Computed values

Within r²SCAN, Hf6ZrTiN8 (Cm) is found to have an electronic density of states near the Fermi level (within about 0.4 eV) of 0.261 states/eV per atom.
Within LDA, phosphorus incorporated on the sulfur sublattice (4-fold site) in Co₉S₈ (I4/mmm) (sublattice concentration 1/16) is found to have an electronic density of states near the Fermi level (within about 0.4 eV) of 0.455 states/eV per atom.
Within PBEsol, D023 Al₃Hf is found to have an electronic density of states near the Fermi level (within about 0.4 eV) of 0.284 states/eV per atom.
Within WC, Pd (Fm3̄m) (remark: doubtful) is found to have an electronic density of states near the Fermi level (within about 0.4 eV) of 1.626 states/eV per atom.
Within PBE, neutral oxygen in an interstitial position in Ge₃SiSn₂ (P3m1) (24-atom supercell) is found to have an electronic density of states near the Fermi level (within about 0.4 eV) of 0.060 states/eV per atom.
Within PBE, IK₂NO₈ (I4̄m2) (remark: doubtful: the average over energy may be far from the value at the Fermi level itself, and can even change the other way) is found to have an electronic density of states near the Fermi level (within about 0.4 eV) of 0.635 states/eV per atom.
Within WC, bismuth incorporated on the germanium sublattice (next to 2 Ge, 4 Ni and 2 Pd) in Ge₂Ni₃PdSi₂ (Pm) (25% Bi doping) is found to have an electronic density of states near the Fermi level (within about 0.4 eV) of 0.370 states/eV per atom.
The neutral silver vacancy (site 3 of 4) in Ag₆AlSn (Pmm2) (32-atom supercell) was studied in r²SCAN, where its electronic density of states near the Fermi level (within about 0.4 eV) equals 0.295 states/eV per atom.
Within PBE, Pt substituting for Pd in PdCd3 (Pm-3m) (1 in 8) is found to have an electronic density of states near the Fermi level (within about 0.4 eV) of 0.323 states/eV per atom.
Within PW91, CGe₃Sn₄ (P4̄3m) is found to have an electronic density of states near the Fermi level (within about 0.4 eV) of 0.180 states/eV per atom and an energy relative to the composition-weighted average of SnGe and SnC in their F4̄3m forms of 145.8 meV atom⁻¹.
Within PBEsol, ThCoSn (P-62m) is found to have an electronic density of states near the Fermi level (within about 0.4 eV) of 0.536 states/eV per atom.
A neutral O interstitial in delta-Pd2Al3 (P-3m1) (30-atom cell) was studied in PBE, where its electronic density of states near the Fermi level (within about 0.4 eV) equals 0.234 states/eV per atom.
Within optB88-vdW, carbon incorporated on the boron sublattice in AlB2-type B₂Zr (sublattice concentration 1/16) is found to have an electronic density of states near the Fermi level (within about 0.4 eV) of 0.145 states/eV per atom.
A neutral gold-on-platinum antisite (11-fold site) in AlAuP₂Pt₁₀ (Pmmm) (28-atom supercell) was studied in PW91 (remark: doubtful), where its electronic density of states near the Fermi level (within about 0.4 eV) equals 0.393 states/eV per atom.
The neutral tantalum vacancy (next to 3 S and 3 Se) in Mo₂SSe₇Ta₂ (P3m1) (36-atom supercell) was studied in r2SCAN+D3(BJ), where its electronic density of states near the Fermi level (within about 0.4 eV) equals 0.268 states/eV per atom.
The neutral molybdenum vacancy in Al₅Mo (P1̄) (36-atom supercell) was studied in r²SCAN, where its electronic density of states near the Fermi level (within about 0.4 eV) equals 0.281 states/eV per atom.
CN₃Ti₄ (P3̄m1) was studied in PBEsol, where its electronic density of states near the Fermi level (within about 0.4 eV) equals 0.284 states/eV per atom.
Within r²SCAN, In substituting for Ge in GeSi7 (R3) (1 in 4) is found to have an electronic density of states near the Fermi level (within about 0.4 eV) of 0.118 states/eV per atom.
N₃Nb₂Ta (Amm2) was studied in AM05, where its electronic density of states near the Fermi level (within about 0.4 eV) equals 0.109 states/eV per atom.
Within LDA, Al₃As₃MgMn₆ (P6̄m2) is found to have an electronic density of states near the Fermi level (within about 0.4 eV) of 0.821 states/eV per atom, a degree of spin polarisation around EF of 17.13 % and a largest on-site spin moment of 1.805 μB.
Bismuth incorporated on the silicon sublattice (next to 2 Mo, 5 Si and 3 W) in MoSi₆W₂ (C2/m) (sublattice concentration 1/30) was studied in r²SCAN, where its electronic density of states near the Fermi level (within about 0.4 eV) equals 0.116 states/eV per atom.
Nb4Ag3Al6Si3 (Pmm2) was studied in PW91, where its electronic density of states near the Fermi level (within about 0.4 eV) equals 0.423 states/eV per atom.
Boron incorporated on the nitrogen sublattice (site 1 of 2) in CHf₄N₃ (R3̄m) (16.7% B doping) was studied in PBE, where its electronic density of states near the Fermi level (within about 0.4 eV) equals 0.279 states/eV per atom.
Within LDA, BiSbV₃ (R3̄m) is found to have an electronic density of states near the Fermi level (within about 0.4 eV) of 0.937 states/eV per atom and an energy relative to the composition-weighted average of V₃Sb₂ and V₃Bi₂ in their R3̄m forms of 22.15 meV atom⁻¹.
Within PBE+D3(BJ), Se₄SnTa (P3̄m1) (remark: doubtful) is found to have an electronic density of states near the Fermi level (within about 0.4 eV) of 0.547 states/eV per atom.
Within vdW-DF, the neutral ruthenium vacancy in O₃RuSr (Cmcm) (30-atom supercell) is found to have an electronic density of states near the Fermi level (within about 0.4 eV) of 0.697 states/eV per atom.
A15 IrMo₃ was studied in PBEsol, where its electronic density of states near the Fermi level (within about 0.4 eV) equals 1.076 states/eV per atom.
Tin incorporated on the bismuth sublattice in Au₄BiPb (I4̄m2) (biaxial ε∥ = -0.8% on (001), doping level 1/4) was studied in LDA, where its electronic density of states near the Fermi level (within about 0.4 eV) equals 0.332 states/eV per atom.
A neutral S vacancy (site 1 of 4) in TaWS4 (P-3m1) (36-atom cell) was studied in LAK, where its electronic density of states near the Fermi level (within about 0.4 eV) equals 0.250 states/eV per atom.
inverse perovskite AlNSc₃ was studied in PBEsol, where its electronic density of states near the Fermi level (within about 0.4 eV) equals 0.428 states/eV per atom.
Silicon incorporated on the arsenic sublattice (site 3 of 8) in As₄P (Cm) (sublattice concentration 1/24) was studied in LDA, where its electronic density of states near the Fermi level (within about 0.4 eV) equals 0.160 states/eV per atom.
Within PBEsol, tantalum incorporated on the niobium sublattice in Mo₂Nb (Fmmm) (25% Ta doping) is found to have an electronic density of states near the Fermi level (within about 0.4 eV) of 0.613 states/eV per atom.